Simulation summary

PBEsol predicts that Mg2CdZnO4 (P3m1) (+2.25% shear strain between [1-100] and [0001]) has a calculated band gap of 0.9 eV.

PBE predicts that La2PbHfO6 (R-3) (at 2 GPa) has a lattice constant a of 6.176 Å, a lattice constant c of 14.71 Å, a density of 7.787 g/cm³, a mean distance to the nearest neighbour of 2.187 Å, a shortest distance from Pb to its first shell of neighbours of 2.538 Å and a longest distance from Pb to its first shell of neighbours of 2.538 Å.

vdW-DF gives Pt2GeSi (Pmn2_1) (+1% biaxial strain in the (010) plane) a density of states within about 0.2 eV of the Fermi level of 0.238 states/eV per atom.

PET-MAD-S 1.6 (machine-learned potential) gives Cu2NbN2Br (P-6m2) (+4.5% biaxial strain in the (10-10) plane) an energy relative to the unstrained cell of 37.02 meV/atom and a mean in-plane stress, positive in tension of 9.667 GPa.